Calculated properties

We ran PET-OMat-S (machine-learned potential) on rock-salt sodium hydride(110) surface (6.8 Å film) and found that its surface energy is 0.45 J/m². We ran LDA on dinickel boride(100) surface [#140] (5.0 Å film) (remark: doubtful: it includes the strain energy of another functional's geometry) and found that its surface energy is 3.15 J/m². When CoNiGeSi(010) surface [#26] (11.6 Å film) is calculated with PBEsol, the surface energy is 2.22 J/m². Measurements on TiO2 (rutile, P42/mnm) find a mean surface energy of 2.2 J/m² (calorimetry). We ran Buckingham (force field) on rutile titanium(IV) oxide(100) surface (11.6 Å film) and found that its surface energy is 2.10 J/m². When the (101̄0) surface plane of scandium gallium nitride (Sc₂GaN₃) [#164] (5.4 Å film) is calculated with PBEsol, the surface energy is 2.14 J/m². In experiments on SiO2 (amorphous), the mean surface energy is 0.259 J/m² (296 K, surface in air, HF solution calorimetry). When the (110) surface plane of orthorhombic tridymite (silicon(IV) oxide) [#20] (4.4 Å film) is calculated with r²SCAN+D3(BJ) (remark: doubtful: it includes the strain energy of another functional's geometry), the surface energy is 0.72 J/m². When the (010) surface of W2GeSi3 [Amm2] (4.6 Å film) is calculated with PBEsol, the surface energy is 2.29 J/m². When the (010) surface of AuCu3Sn4 [C2/m] (8.4 Å film) is calculated with RPBE (remark: doubtful: it includes the strain energy of another functional's geometry), the surface energy is 0.72 J/m². When Ni₂GeSi(010) surface [#31] (10.8 Å film) is calculated with PBE, the surface energy is 1.63 J/m². When the (010) surface plane of W-Mo compound W₅Mo [#65] (4.5 Å film) is calculated with PET-OMat-S (machine-learned potential), the surface energy is 2.96 J/m². When the (010) surface of Ga3Al3As3Bi2Sb [Cm] (6.4 Å film) is calculated with PBE, the surface energy is 0.45 J/m². When LiSbTe₂(100) surface [#113] (3.7 Å film) is calculated with PBEsol, the surface energy is 0.39 J/m². We ran PBEsol on the (010) surface plane of Pd-Au-Sn compound PdAuSn₈ [#21] (5.8 Å film) and found that its surface energy is 0.39 J/m². When the (001) surface plane of molybdenum chromium germanide (MoCr₂Ge₆) [#21] (13.4 Å film) is calculated with LDA (remark: doubtful), the surface energy is 1.53 J/m². We ran r²SCAN on yttrium monoaluminate(112̄0) surface [#167] (10.6 Å film) and found that its surface energy is 1.52 J/m². We ran PBEsol on the (100) surface of CoFe [Cmmm] (6.9 Å film) and found that its surface energy is 2.89 J/m². When the (11-20) surface of GaAl3As4 [R3m] (4.0 Å film) is calculated with PBE+D3 (remark: doubtful: it includes the strain energy of another functional's geometry), the surface energy is 0.76 J/m². We ran PBEsol on the (110) surface of Na2HF [P4/mmm] (9.4 Å film) and found that its surface energy is 0.25 J/m². We ran r²SCAN+D3(BJ)-ATM on the (110) surface plane of titanium zirconium carbide (TiZrC₂) [#123] (15.9 Å film) and found that its surface energy is 1.79 J/m². We ran PBEsol on the (100) surface of PtNi6 [C2/m] (5.0 Å film) and found that its surface energy is 2.71 J/m². We ran PET-OMat-S (machine-learned potential) on the (100) surface plane of hafnium cobalt nickel silicide (HfCoNiSi₂) [#129] (7.4 Å film) and found that its surface energy is 2.25 J/m². We ran PBEsol on the (101̄0) surface plane of tantalum niobium nitride (Ta₂NbN₃) [#190] (13.6 Å film) (remark: doubtful: it includes the strain energy of another functional's geometry) and found that its surface energy is 3.34 J/m². When the (112̄0) surface plane of indium aluminum sulfide (InAlS₃) [#161] (12.6 Å film) is calculated with PBE+D3 (remark: doubtful: it includes the strain energy of another functional's geometry), the surface energy is 0.70 J/m². We ran WC on the (100) surface of PtAuSn8 [C222] (9.7 Å film) (remark: doubtful: it includes the strain energy of another functional's geometry) and found that its surface energy is 0.83 J/m². We ran r²SCAN on the (100) surface plane of potassium lanthanum titanium oxide (KLaTi₂O₆) [#121] (10.9 Å film) and found that its surface energy is 1.03 J/m². When the (11-20) surface of WSi3C4 [P3m1] (7.8 Å film) is calculated with PBE, the surface energy is 2.29 J/m². When CoNiSi₂As₂(112̄0) surface [#160] (8.2 Å film) is calculated with LDA (remark: doubtful: it includes the strain energy of another functional's geometry), the surface energy is 1.04 J/m². We ran EAM (force field) on the (100) surface of PdAu [P4/nmm] (5.7 Å film) and found that its surface energy is 1.36 J/m². We ran PBEsol on the (101) surface plane of hafnium zirconium oxide (HfZr₄O₁₀) [#87] (8.5 Å film) and found that its surface energy is 1.18 J/m². When L11 PtPd(112̄0) surface [#166] (7.0 Å film) is calculated with r²SCAN (remark: doubtful: it includes the strain energy of another functional's geometry), the surface energy is 1.92 J/m². We ran PBE on Ti₃CN₂(001) surface [#71] (18.0 Å film) (remark: doubtful: it includes the strain energy of another functional's geometry) and found that its surface energy is 2.55 J/m². We ran PBEsol on the (112̄0) surface plane of magnesium zinc telluride (MgZn₄Te₅) [#160] (8.7 Å film) and found that its surface energy is 0.32 J/m².